Computed values

crystal	symmetry	system	theory	result
rock-salt neptunium nitride	-	Y atom occupying a Np lattice site (YNp), 1 out of 16	GGA-PBEsol	N(E) within ~0.4 eV of E_F 1.939 states/eV per atom; spin polarization near the Fermi level 67.65 %; total magnetic moment per cell 42.14 Bohr magnetons; largest on-site spin moment 2.387 Bohr magnetons
CoZr2	#140	-	r2SCAN+SOC	N(E) within ~0.4 eV of E_F 1.030 states/eV per atom